DFT results

SrNbSbS6 (P312) by DFT (LDA) -> enthalpy of formation -0.91 eV/atom
tetragonal RbScRu2O6 (#123) by DFT-PBE -> enthalpy of formation -1.42 eV/atom
rhombohedral SrZrBi2 (#166) by DFT-PBEsol -> enthalpy of formation -0.62 eV/atom
monoclinic ordered Hf0.125Ti0.875Si (#6) by PET-MAD-S 1.6 (machine-learned potential) -> enthalpy of formation -0.80 eV/atom
hexagonal beryllium silicon nitride (#187) by DFT-r2SCAN (remark: doubtful: it includes the strain energy of another functional's geometry) -> enthalpy of formation -0.27 eV/atom
trigonal Au5AgSn6 (#164) by DFT-r2SCAN -> enthalpy of formation -0.11 eV/atom
rhombohedral ordered In0.8Al0.2As0.2Sb0.8 (#166) by DFT-PBEsol -> enthalpy of formation 0.00 eV/atom
tetragonal SnHgSeTe (#123) by DFT-PBEsol -> enthalpy of formation -0.19 eV/atom
trigonal ordered ZrS0.2Se1.8 (#156) by PET-OMAD-S (machine-learned potential) (remark: doubtful: it includes the strain energy of another functional's geometry) -> enthalpy of formation -1.37 eV/atom
trigonal PbSiC2 (#156) by SevenNet-l3i5 (machine-learned potential) -> enthalpy of formation 0.83 eV/atom
BAl3N4 (P-43m) by LAK -> enthalpy of formation -1.28 eV/atom
hexagonal TaWS2Se2 (#187) by DFT-PBE (remark: doubtful: it includes the strain energy of another functional's geometry) -> enthalpy of formation -0.78 eV/atom